Computed values

Mg2CuAl3 [P63/mmc] | r²SCAN, for the best-conducting or the mean polarisation | energy ħω_pl of the lowest plasma resonance (highest-conductivity or mean polarisation): 14.65 eV
Cd5AuMg2Li2 [R-3m] | r²SCAN, for the best-conducting or the mean polarisation | energy ħω_pl of the lowest plasma resonance (highest-conductivity or mean polarisation): 8.73 eV
ordered Na0.5Li0.5Bi [Fm-3m] | r²SCAN+rVV10, for the best-conducting or the mean polarisation | energy ħω_pl of the lowest plasma resonance (highest-conductivity or mean polarisation): 4.04 eV
AlCu2Mg [Fm-3m] | r²SCAN, for the best-conducting or the mean polarisation (remark: above a zero of ε1 at 1.61 eV that is too damped to count) | energy ħω_pl of the lowest plasma resonance (highest-conductivity or mean polarisation): 15.03 eV
Pt5Ti3 [Ibam] | r²SCAN, for the best-conducting or the mean polarisation (remark: above a zero of ε1 at 0.82 eV that is too damped to count) | energy ħω_pl of the lowest plasma resonance (highest-conductivity or mean polarisation): 12.45 eV
BiSnLi [F-43m], wavelength: 250, thickness: 10 | r²SCAN, for the best-conducting or the mean polarisation | energy ħω_pl of the lowest plasma resonance (highest-conductivity or mean polarisation): 4.66 eV
Ir2BaP2 [I4/mmm] | r²SCAN, for the best-conducting or the mean polarisation | energy ħω_pl of the lowest plasma resonance (highest-conductivity or mean polarisation): 13.80 eV
Ga2Pt2Ca [I4/mmm], wavelength: 633, thickness: 10 | PBE, for the best-conducting or the mean polarisation | energy ħω_pl of the lowest plasma resonance (highest-conductivity or mean polarisation): 12.94 eV